DFT results

* aluminum oxide (Al2O3) [No. 167], (01-12) cleavage through a layer of substitutional Si on Al sites, corundum-type structure, 2.05 Si per nm² or 1 per 2 primitive cells of the plane, neutral cell, cut between atomic planes 1.35 Å apart, with O outermost on both sides: r2SCAN+rVV10 on r2SCAN geometries (remark: not checked against measurements; may depend on the slab's thickness) change in relaxed work of separation per Si atom (bulk-to-surface segregation energy, negative if embrittling) -2.82 eV, relative change in relaxed W_sep vs. the pure crystal -21.1 %, relaxed work of separation W_sep (both surfaces combined) 3.47 J m-2